Calculated properties

[binary-encounter-Bethe (BEB) theory on Hartree-Fock orbitals with an ωB97M-V threshold] gaseous POCl2, name: dichlorooxophosphorus (remark: not checked against measurements): electron-impact ionization rate constant (Maxwellian EEDF, T_e = 2 eV) = 1.1e-16 m³/s, electron-impact ionization rate constant (Maxwellian EEDF, T_e = 3 eV) = 1.2e-15 m³/s, electron-impact ionization rate constant (Maxwellian EEDF, T_e = 5 eV) = 9.4e-15 m³/s, electron-impact ionization rate constant (Maxwellian EEDF, T_e = 10 eV) = 5.7e-14 m³/s
[binary-encounter-Bethe (BEB) theory on Hartree-Fock orbitals with an ωB97M-V threshold] gaseous CH4, name: methane (remark: not checked against measurements): electron-impact ionization rate constant (Maxwellian EEDF, T_e = 2 eV) = 2.7e-17 m³/s, electron-impact ionization rate constant (Maxwellian EEDF, T_e = 3 eV) = 3.7e-16 m³/s, electron-impact ionization rate constant (Maxwellian EEDF, T_e = 5 eV) = 3.5e-15 m³/s, electron-impact ionization rate constant (Maxwellian EEDF, T_e = 10 eV) = 2.2e-14 m³/s
[binary-encounter-Bethe (BEB) theory on Hartree-Fock orbitals with an ωB97M-V threshold] gaseous IrCp(N2), name: (cyclopentadienyl)(dinitrogen)iridium (remark: not checked against measurements; Hartree-Fock's electronic state may differ from DFT's): electron-impact ionization rate constant (Maxwellian EEDF, T_e = 2 eV) = 1.3e-15 m³/s, electron-impact ionization rate constant (Maxwellian EEDF, T_e = 3 eV) = 6.9e-15 m³/s, electron-impact ionization rate constant (Maxwellian EEDF, T_e = 5 eV) = 3.4e-14 m³/s, electron-impact ionization rate constant (Maxwellian EEDF, T_e = 10 eV) = 1.5e-13 m³/s
[binary-encounter-Bethe (BEB) theory on Hartree-Fock orbitals with an ωB97M-V threshold] gaseous WF5Cl, name: chloropentafluorotungsten (remark: not checked against measurements; Hartree-Fock's electronic state may differ from DFT's): electron-impact ionization rate constant (Maxwellian EEDF, T_e = 2 eV) = 4.3e-17 m³/s, electron-impact ionization rate constant (Maxwellian EEDF, T_e = 3 eV) = 5.6e-16 m³/s, electron-impact ionization rate constant (Maxwellian EEDF, T_e = 5 eV) = 5.6e-15 m³/s, electron-impact ionization rate constant (Maxwellian EEDF, T_e = 10 eV) = 4.3e-14 m³/s
[binary-encounter-Bethe (BEB) theory on Hartree-Fock orbitals with an ωB97M-V threshold] gaseous AgCl(NH3), name: amminechlorosilver (remark: not checked against measurements; Hartree-Fock's electronic state may differ from DFT's): electron-impact ionization rate constant (Maxwellian EEDF, T_e = 2 eV) = 5.8e-16 m³/s, electron-impact ionization rate constant (Maxwellian EEDF, T_e = 3 eV) = 3.8e-15 m³/s, electron-impact ionization rate constant (Maxwellian EEDF, T_e = 5 eV) = 2.1e-14 m³/s, electron-impact ionization rate constant (Maxwellian EEDF, T_e = 10 eV) = 9.3e-14 m³/s
[binary-encounter-Bethe (BEB) theory on Hartree-Fock orbitals with an ωB97M-V threshold] gaseous ZnMe2(SMe2), name: (dimethyl sulfide)dimethylzinc (remark: not checked against measurements): electron-impact ionization rate constant (Maxwellian EEDF, T_e = 2 eV) = 5.7e-16 m³/s, electron-impact ionization rate constant (Maxwellian EEDF, T_e = 3 eV) = 4.1e-15 m³/s, electron-impact ionization rate constant (Maxwellian EEDF, T_e = 5 eV) = 2.5e-14 m³/s, electron-impact ionization rate constant (Maxwellian EEDF, T_e = 10 eV) = 1.3e-13 m³/s
[binary-encounter-Bethe (BEB) theory on Hartree-Fock orbitals with an ωB97M-V threshold] gaseous PtMe, name: methylplatinum (remark: not checked against measurements; its ionization threshold is unsure; Hartree-Fock's electronic state may differ from DFT's): electron-impact ionization rate constant (Maxwellian EEDF, T_e = 2 eV) = 4e-16 m³/s, electron-impact ionization rate constant (Maxwellian EEDF, T_e = 3 eV) = 2.9e-15 m³/s, electron-impact ionization rate constant (Maxwellian EEDF, T_e = 5 eV) = 1.7e-14 m³/s, electron-impact ionization rate constant (Maxwellian EEDF, T_e = 10 eV) = 7.9e-14 m³/s
[binary-encounter-Bethe (BEB) theory on Hartree-Fock orbitals with an ωB97M-V threshold] gaseous TeMe(NHMe), name: methyl(methylamido)tellurium (remark: not checked against measurements): electron-impact ionization rate constant (Maxwellian EEDF, T_e = 2 eV) = 8.9e-16 m³/s, electron-impact ionization rate constant (Maxwellian EEDF, T_e = 3 eV) = 5.1e-15 m³/s, electron-impact ionization rate constant (Maxwellian EEDF, T_e = 5 eV) = 2.5e-14 m³/s, electron-impact ionization rate constant (Maxwellian EEDF, T_e = 10 eV) = 1.1e-13 m³/s
[binary-encounter-Bethe (BEB) theory on Hartree-Fock orbitals with an ωB97M-V threshold] gaseous InCl3(py), name: trichloro(pyridine)indium (remark: not checked against measurements): electron-impact ionization rate constant (Maxwellian EEDF, T_e = 2 eV) = 3.9e-16 m³/s, electron-impact ionization rate constant (Maxwellian EEDF, T_e = 3 eV) = 3.8e-15 m³/s, electron-impact ionization rate constant (Maxwellian EEDF, T_e = 5 eV) = 2.8e-14 m³/s, electron-impact ionization rate constant (Maxwellian EEDF, T_e = 10 eV) = 1.5e-13 m³/s
[binary-encounter-Bethe (BEB) theory on Hartree-Fock orbitals with an ωB97M-V threshold] gaseous Si(OH)2(OMe), name: dihydroxo(methoxo)silicon (remark: not checked against measurements): electron-impact ionization rate constant (Maxwellian EEDF, T_e = 2 eV) = 2.9e-16 m³/s, electron-impact ionization rate constant (Maxwellian EEDF, T_e = 3 eV) = 1.8e-15 m³/s, electron-impact ionization rate constant (Maxwellian EEDF, T_e = 5 eV) = 1.1e-14 m³/s, electron-impact ionization rate constant (Maxwellian EEDF, T_e = 10 eV) = 6.1e-14 m³/s
[binary-encounter-Bethe (BEB) theory on Hartree-Fock orbitals with an ωB97M-V threshold] gaseous MoCl5(NH2), name: amidopentachloromolybdenum (remark: not checked against measurements; Hartree-Fock's electronic state may differ from DFT's): electron-impact ionization rate constant (Maxwellian EEDF, T_e = 2 eV) = 3.1e-16 m³/s, electron-impact ionization rate constant (Maxwellian EEDF, T_e = 3 eV) = 3.2e-15 m³/s, electron-impact ionization rate constant (Maxwellian EEDF, T_e = 5 eV) = 2.5e-14 m³/s, electron-impact ionization rate constant (Maxwellian EEDF, T_e = 10 eV) = 1.4e-13 m³/s
[binary-encounter-Bethe (BEB) theory on Hartree-Fock orbitals with an ωB97M-V threshold] gaseous SnH3(SH), name: trihydrido(sulfanyl)tin (remark: not checked against measurements): electron-impact ionization rate constant (Maxwellian EEDF, T_e = 2 eV) = 3.3e-16 m³/s, electron-impact ionization rate constant (Maxwellian EEDF, T_e = 3 eV) = 2.6e-15 m³/s, electron-impact ionization rate constant (Maxwellian EEDF, T_e = 5 eV) = 1.6e-14 m³/s, electron-impact ionization rate constant (Maxwellian EEDF, T_e = 10 eV) = 7.6e-14 m³/s
[binary-encounter-Bethe (BEB) theory on Hartree-Fock orbitals with an ωB97M-V threshold] gaseous Ta(NEt)Br3, name: tribromo(ethylimido)tantalum (remark: not checked against measurements; Hartree-Fock's electronic state may differ from DFT's): electron-impact ionization rate constant (Maxwellian EEDF, T_e = 2 eV) = 5.7e-16 m³/s, electron-impact ionization rate constant (Maxwellian EEDF, T_e = 3 eV) = 4.8e-15 m³/s, electron-impact ionization rate constant (Maxwellian EEDF, T_e = 5 eV) = 3.2e-14 m³/s, electron-impact ionization rate constant (Maxwellian EEDF, T_e = 10 eV) = 1.6e-13 m³/s
[binary-encounter-Bethe (BEB) theory on Hartree-Fock orbitals with an ωB97M-V threshold] gaseous ZrCp2Cl2, name: dichlorobis(cyclopentadienyl)zirconium (remark: not checked against measurements; Hartree-Fock's electronic state may differ from DFT's): electron-impact ionization rate constant (Maxwellian EEDF, T_e = 2 eV) = 9.2e-16 m³/s, electron-impact ionization rate constant (Maxwellian EEDF, T_e = 3 eV) = 6.9e-15 m³/s, electron-impact ionization rate constant (Maxwellian EEDF, T_e = 5 eV) = 4.3e-14 m³/s, electron-impact ionization rate constant (Maxwellian EEDF, T_e = 10 eV) = 2.2e-13 m³/s
[binary-encounter-Bethe (BEB) theory on Hartree-Fock orbitals with an ωB97M-V threshold] gaseous ZrCl2(OtBu), name: (tert-butoxo)dichlorozirconium (remark: not checked against measurements; Hartree-Fock's electronic state may differ from DFT's): electron-impact ionization rate constant (Maxwellian EEDF, T_e = 2 eV) = 6.1e-16 m³/s, electron-impact ionization rate constant (Maxwellian EEDF, T_e = 3 eV) = 4.2e-15 m³/s, electron-impact ionization rate constant (Maxwellian EEDF, T_e = 5 eV) = 2.7e-14 m³/s, electron-impact ionization rate constant (Maxwellian EEDF, T_e = 10 eV) = 1.4e-13 m³/s
[binary-encounter-Bethe (BEB) theory on Hartree-Fock orbitals with an ωB97M-V threshold] gaseous Cr(PF3)2, name: bis(trifluorophosphine)chromium (remark: not checked against measurements; Hartree-Fock's electronic state may differ from DFT's): electron-impact ionization rate constant (Maxwellian EEDF, T_e = 2 eV) = 6.5e-16 m³/s, electron-impact ionization rate constant (Maxwellian EEDF, T_e = 3 eV) = 3.1e-15 m³/s, electron-impact ionization rate constant (Maxwellian EEDF, T_e = 5 eV) = 1.5e-14 m³/s, electron-impact ionization rate constant (Maxwellian EEDF, T_e = 10 eV) = 7.4e-14 m³/s
[binary-encounter-Bethe (BEB) theory on Hartree-Fock orbitals with an ωB97M-V threshold] gaseous GaBr3(thf), name: tribromo(tetrahydrofuran)gallium (remark: not checked against measurements): electron-impact ionization rate constant (Maxwellian EEDF, T_e = 2 eV) = 5.9e-16 m³/s, electron-impact ionization rate constant (Maxwellian EEDF, T_e = 3 eV) = 5.1e-15 m³/s, electron-impact ionization rate constant (Maxwellian EEDF, T_e = 5 eV) = 3.4e-14 m³/s, electron-impact ionization rate constant (Maxwellian EEDF, T_e = 10 eV) = 1.7e-13 m³/s
[binary-encounter-Bethe (BEB) theory on Hartree-Fock orbitals with an ωB97M-V threshold] gaseous SnHMe2, name: hydridodimethyltin (remark: not checked against measurements): electron-impact ionization rate constant (Maxwellian EEDF, T_e = 2 eV) = 6.7e-16 m³/s, electron-impact ionization rate constant (Maxwellian EEDF, T_e = 3 eV) = 3.8e-15 m³/s, electron-impact ionization rate constant (Maxwellian EEDF, T_e = 5 eV) = 2e-14 m³/s, electron-impact ionization rate constant (Maxwellian EEDF, T_e = 10 eV) = 8.8e-14 m³/s
[binary-encounter-Bethe (BEB) theory on Hartree-Fock orbitals with an ωB97M-V threshold] gaseous Hf(EtCp)(NMe2)2, name: bis(dimethylamido)(ethylcyclopentadienyl)hafnium (remark: not checked against measurements; Hartree-Fock's electronic state may differ from DFT's): electron-impact ionization rate constant (Maxwellian EEDF, T_e = 2 eV) = 2.9e-15 m³/s, electron-impact ionization rate constant (Maxwellian EEDF, T_e = 3 eV) = 1.3e-14 m³/s, electron-impact ionization rate constant (Maxwellian EEDF, T_e = 5 eV) = 6.1e-14 m³/s, electron-impact ionization rate constant (Maxwellian EEDF, T_e = 10 eV) = 2.7e-13 m³/s
[binary-encounter-Bethe (BEB) theory on Hartree-Fock orbitals with an ωB97M-V threshold] gaseous Ti(CF3)Cl3, name: trichloro(trifluoromethyl)titanium (remark: not checked against measurements; Hartree-Fock's electronic state may differ from DFT's): electron-impact ionization rate constant (Maxwellian EEDF, T_e = 2 eV) = 1.3e-16 m³/s, electron-impact ionization rate constant (Maxwellian EEDF, T_e = 3 eV) = 1.5e-15 m³/s, electron-impact ionization rate constant (Maxwellian EEDF, T_e = 5 eV) = 1.3e-14 m³/s, electron-impact ionization rate constant (Maxwellian EEDF, T_e = 10 eV) = 8.4e-14 m³/s
[binary-encounter-Bethe (BEB) theory on Hartree-Fock orbitals with an ωB97M-V threshold] gaseous ZnEt(SMe), name: ethyl(methanethiolato)zinc (remark: not checked against measurements): electron-impact ionization rate constant (Maxwellian EEDF, T_e = 2 eV) = 6.3e-16 m³/s, electron-impact ionization rate constant (Maxwellian EEDF, T_e = 3 eV) = 4.3e-15 m³/s, electron-impact ionization rate constant (Maxwellian EEDF, T_e = 5 eV) = 2.4e-14 m³/s, electron-impact ionization rate constant (Maxwellian EEDF, T_e = 10 eV) = 1.1e-13 m³/s
[binary-encounter-Bethe (BEB) theory on Hartree-Fock orbitals with an ωB97M-V threshold] gaseous CoF(NH2), name: amidofluorocobalt (remark: not checked against measurements; Hartree-Fock's electronic state may differ from DFT's): electron-impact ionization rate constant (Maxwellian EEDF, T_e = 2 eV) = 1.2e-16 m³/s, electron-impact ionization rate constant (Maxwellian EEDF, T_e = 3 eV) = 9.6e-16 m³/s, electron-impact ionization rate constant (Maxwellian EEDF, T_e = 5 eV) = 6.4e-15 m³/s, electron-impact ionization rate constant (Maxwellian EEDF, T_e = 10 eV) = 3.6e-14 m³/s
[binary-encounter-Bethe (BEB) theory on Hartree-Fock orbitals with an ωB97M-V threshold] gaseous AsMe2(NHMe), name: dimethyl(methylamino)arsine (remark: not checked against measurements): electron-impact ionization rate constant (Maxwellian EEDF, T_e = 2 eV) = 5.6e-16 m³/s, electron-impact ionization rate constant (Maxwellian EEDF, T_e = 3 eV) = 3.8e-15 m³/s, electron-impact ionization rate constant (Maxwellian EEDF, T_e = 5 eV) = 2.2e-14 m³/s, electron-impact ionization rate constant (Maxwellian EEDF, T_e = 10 eV) = 1.1e-13 m³/s
[binary-encounter-Bethe (BEB) theory on Hartree-Fock orbitals with an ωB97M-V threshold] gaseous SnH3(NiPr2), name: (diisopropylamido)trihydridotin (remark: not checked against measurements): electron-impact ionization rate constant (Maxwellian EEDF, T_e = 2 eV) = 7.1e-16 m³/s, electron-impact ionization rate constant (Maxwellian EEDF, T_e = 3 eV) = 4.9e-15 m³/s, electron-impact ionization rate constant (Maxwellian EEDF, T_e = 5 eV) = 3e-14 m³/s, electron-impact ionization rate constant (Maxwellian EEDF, T_e = 10 eV) = 1.6e-13 m³/s
[binary-encounter-Bethe (BEB) theory on Hartree-Fock orbitals with an ωB97M-V threshold] gaseous InMe(SiH3), name: methyl(silyl)indium (remark: not checked against measurements): electron-impact ionization rate constant (Maxwellian EEDF, T_e = 2 eV) = 1e-15 m³/s, electron-impact ionization rate constant (Maxwellian EEDF, T_e = 3 eV) = 5.3e-15 m³/s, electron-impact ionization rate constant (Maxwellian EEDF, T_e = 5 eV) = 2.5e-14 m³/s, electron-impact ionization rate constant (Maxwellian EEDF, T_e = 10 eV) = 1e-13 m³/s
[binary-encounter-Bethe (BEB) theory on Hartree-Fock orbitals with an ωB97M-V threshold] gaseous AlMe2(nBu), name: butyldimethylaluminium (remark: not checked against measurements): electron-impact ionization rate constant (Maxwellian EEDF, T_e = 2 eV) = 4.5e-16 m³/s, electron-impact ionization rate constant (Maxwellian EEDF, T_e = 3 eV) = 3.7e-15 m³/s, electron-impact ionization rate constant (Maxwellian EEDF, T_e = 5 eV) = 2.5e-14 m³/s, electron-impact ionization rate constant (Maxwellian EEDF, T_e = 10 eV) = 1.4e-13 m³/s
[binary-encounter-Bethe (BEB) theory on Hartree-Fock orbitals with an ωB97M-V threshold] gaseous TeEt2, name: diethyltellurium (remark: not checked against measurements): electron-impact ionization rate constant (Maxwellian EEDF, T_e = 2 eV) = 1.1e-15 m³/s, electron-impact ionization rate constant (Maxwellian EEDF, T_e = 3 eV) = 6.3e-15 m³/s, electron-impact ionization rate constant (Maxwellian EEDF, T_e = 5 eV) = 3.1e-14 m³/s, electron-impact ionization rate constant (Maxwellian EEDF, T_e = 10 eV) = 1.3e-13 m³/s
[binary-encounter-Bethe (BEB) theory on Hartree-Fock orbitals with an ωB97M-V threshold] gaseous BH2(SiMe3), name: (trimethylsilyl)borane (remark: not checked against measurements): electron-impact ionization rate constant (Maxwellian EEDF, T_e = 2 eV) = 3e-16 m³/s, electron-impact ionization rate constant (Maxwellian EEDF, T_e = 3 eV) = 2.7e-15 m³/s, electron-impact ionization rate constant (Maxwellian EEDF, T_e = 5 eV) = 1.9e-14 m³/s, electron-impact ionization rate constant (Maxwellian EEDF, T_e = 10 eV) = 1e-13 m³/s
[binary-encounter-Bethe (BEB) theory on Hartree-Fock orbitals with an ωB97M-V threshold] gaseous TiF(OH), name: fluoro(hydroxo)titanium (remark: not checked against measurements; Hartree-Fock's electronic state may differ from DFT's): electron-impact ionization rate constant (Maxwellian EEDF, T_e = 2 eV) = 2.9e-16 m³/s, electron-impact ionization rate constant (Maxwellian EEDF, T_e = 3 eV) = 1.6e-15 m³/s, electron-impact ionization rate constant (Maxwellian EEDF, T_e = 5 eV) = 8.2e-15 m³/s, electron-impact ionization rate constant (Maxwellian EEDF, T_e = 10 eV) = 3.9e-14 m³/s
[binary-encounter-Bethe (BEB) theory on Hartree-Fock orbitals with an ωB97M-V threshold] gaseous Ta(OMe)5, name: pentamethoxotantalum (remark: not checked against measurements; Hartree-Fock's electronic state may differ from DFT's): electron-impact ionization rate constant (Maxwellian EEDF, T_e = 2 eV) = 3.8e-16 m³/s, electron-impact ionization rate constant (Maxwellian EEDF, T_e = 3 eV) = 3.4e-15 m³/s, electron-impact ionization rate constant (Maxwellian EEDF, T_e = 5 eV) = 2.5e-14 m³/s, electron-impact ionization rate constant (Maxwellian EEDF, T_e = 10 eV) = 1.5e-13 m³/s
[binary-encounter-Bethe (BEB) theory on Hartree-Fock orbitals with an ωB97M-V threshold] gaseous WF6, name: tungsten hexafluoride (remark: not checked against measurements; Hartree-Fock's electronic state may differ from DFT's): electron-impact ionization rate constant (Maxwellian EEDF, T_e = 2 eV) = 7.6e-18 m³/s, electron-impact ionization rate constant (Maxwellian EEDF, T_e = 3 eV) = 1.7e-16 m³/s, electron-impact ionization rate constant (Maxwellian EEDF, T_e = 5 eV) = 2.7e-15 m³/s, electron-impact ionization rate constant (Maxwellian EEDF, T_e = 10 eV) = 2.7e-14 m³/s
[binary-encounter-Bethe (BEB) theory on Hartree-Fock orbitals with an ωB97M-V threshold] gaseous Y(vinyl)Cl2, name: dichloro(vinyl)yttrium (remark: not checked against measurements; Hartree-Fock's electronic state may differ from DFT's): electron-impact ionization rate constant (Maxwellian EEDF, T_e = 2 eV) = 3.5e-16 m³/s, electron-impact ionization rate constant (Maxwellian EEDF, T_e = 3 eV) = 3.2e-15 m³/s, electron-impact ionization rate constant (Maxwellian EEDF, T_e = 5 eV) = 2.1e-14 m³/s, electron-impact ionization rate constant (Maxwellian EEDF, T_e = 10 eV) = 1.1e-13 m³/s